First-principles data

According to rev-vdW-DF2 on r2SCAN+rVV10 geometries, a single N2 molecule on suspended graphene with a two-atom vacancy surrounded by 4 N dopants substituting the rim carbons (remark: r2SCAN+rVV10 missed its lab check on the few such cases measured; the gas bonds to the opening on its way, and may stay there; the molecule splits and forms again on the way; partly strain, at r2SCAN+rVV10's lattice constant) has an energy relative to the free gas (at the transition state for passing through) of 4.76 eV and a barrier to pass through the sheet from its physisorption well of 4.92 eV.